Computed values

compound, case, method, remark, result
bare Cu(111) slab, "reaction SiH2(NEt2)2 → SiH(NEt2)2* + H* (SiH2(NEt2)2 = bis(diethylamino)silane) at a full inhibitor layer of butanethiol (bound by BuSH → C4H9S* + ½ H2; 6.1 per nm²), surface cell area 1.48 nm², p = 10 Pa", transition-state theory on r2SCAN+rVV10, "not checked against measurements; a surface atom is drawn up, over an unknown barrier; from a constrained structure, not a true saddle; its electronic state is in doubt; with estimated vibrations", log10 of the pre-exponential factor for the reaction from the adsorbed state in s⁻¹ at 250 °C 12.2; log10[k(250 °C)/s⁻¹] for the adsorbed precursor state reacting -23.8
clean TiN(100), "reaction Si2Cl6 → SiCl3* + SiCl3* at a full inhibitor layer of aniline (bound by aniline → C6H6N* + ½ H2; 4.5 per nm²), surface cell area 1.78 nm², p = 10 Pa", transition-state theory on r2SCAN+rVV10, "not checked against measurements; a higher saddle may lie on the way; its electronic state is in doubt; other bonds change too; the inhibitors move aside, over an unknown barrier; with estimated vibrations", log10 of the pre-exponential factor for the reaction from the adsorbed state in s⁻¹ at 400 °C 11.8; log10[k(400 °C)/s⁻¹] for the adsorbed precursor state reacting -11.7
bare W(110) slab, "reaction [C4H9S]* + Ru(EtCp)2 → EtCp* + [C4H9S]Ru(EtCp) (Ru(EtCp)2 = bis(ethylcyclopentadienyl)ruthenium) at a full inhibitor layer of butanethiol (bound by BuSH → C4H9S* + ½ H2; 6.1 per nm²), less one molecule per cell,, surface cell area 1.48 nm², p = 10 Pa", transition-state theory on r2SCAN+rVV10, "not checked against measurements; from a constrained structure, not a true saddle; the reference layer relaxed to a lower form; with estimated vibrations", log10 of the pre-exponential factor for the reaction from the adsorbed state in s⁻¹ at 250 °C 12.6; log10[k(250 °C)/s⁻¹] for the adsorbed precursor state reacting -41.1